Calculated properties

## Cu3Ga (I4/mmm)
DFT-PBEsol results
bulk modulus: 152 GPa

## Li17Mg5Pd7Ge7Te4 (R3m)
r2SCAN+rVV10 results
bulk modulus: 57 GPa

## monoclinic Cs2KGaOS2 (P21/c)
DFT-r2SCAN results
bulk modulus: 19 GPa

## hexagonal LaHg2 (P6/mmm)
DFT-r2SCAN results
bulk modulus: 57 GPa

## tetragonal Cu2GaAlSe4 (I-4)
DFT-r2SCAN results
bulk modulus: 71 GPa

## tetragonal Y5Ir2Bi (I4/mcm)
DFT-r2SCAN results
bulk modulus: 63 GPa

## monoclinic Sr2RhCd (P21/m)
DFT-r2SCAN results
bulk modulus: 33 GPa

## tetragonal MgZnSi2P4 (I-4)
r2SCAN+rVV10 results
bulk modulus: 88 GPa

## orthorhombic La2Si7C5N4F2 (Cmc21)
DFT-r2SCAN results
bulk modulus: 188 GPa

## rhombohedral PbZrTiSnO6 (R3m)
DFT-r2SCAN results
bulk modulus: 121 GPa

## monoclinic NdCrOS2 (C2/m)
DFT-r2SCAN results
bulk modulus: 116 GPa

## orthorhombic VPd2 (Immm)
DFT-r2SCAN results
bulk modulus: 178 GPa

## monoclinic CsAgIn2Te4 (C2/c)
r2SCAN+rVV10 results
bulk modulus: 25 GPa

## LiPtAsO5 (C2/c)
DFT-r2SCAN results
bulk modulus: 89 GPa

## Hf3TiN4 (Pm-3m)
DFT-PBEsol results
bulk modulus: 285 GPa

## Sr2C3 (I-43d)
DFT-PBEsol results
bulk modulus: 61 GPa

## hexagonal Ni6Si2B (P-62m)
DFT-PBEsol results
bulk modulus: 237 GPa

## orthorhombic Cu6Mn13Al5Te24 (C222)
r2SCAN+rVV10 results
bulk modulus: 49 GPa

## monoclinic Li5TaO5 (C2/m)
DFT-r2SCAN results
bulk modulus: 110 GPa

## hexagonal Ta5As4Se (P-6m2)
DFT-PBEsol results
bulk modulus: 186 GPa

## chalcopyrite AgGaTe2
r2SCAN+rVV10 results
bulk modulus: 49 GPa
experiment: bulk modulus 35.7 GPa (chalcopyrite)

## CaB2O4 (C2/c)
DFT-r2SCAN results
bulk modulus: 85 GPa

## orthorhombic Ti2MoB (Cmcm)
DFT-r2SCAN results
bulk modulus: 174 GPa

## cubic MoCoGa (F-43m)
DFT-r2SCAN results
bulk modulus: 202 GPa

## K4Cu3O2(BO3) (Pmmn)
r2SCAN+U results
bulk modulus: 33 GPa

## CsAgGe2Cl6 (Pa-3)
DFT-r2SCAN results
bulk modulus: 10 GPa

## orthorhombic PbSn2O6 (Pbcn)
DFT-r2SCAN results
bulk modulus: 171 GPa

## NbIrSn (F-43m)
DFT-r2SCAN results
bulk modulus: 187 GPa

## CsNbTe2 (P63/mmc)
r2SCAN+rVV10 results
bulk modulus: 47 GPa

## beta-Sn
DFT-r2SCAN results
bulk modulus: 54 GPa
experiment: bulk modulus 55.4 GPa (tetragonal, 298 K)

## rhombohedral Hf3Be4C5 (R-3m)
DFT-r2SCAN results
bulk modulus: 227 GPa

## rhombohedral YAgO2 (R-3m)
DFT-r2SCAN results
bulk modulus: 116 GPa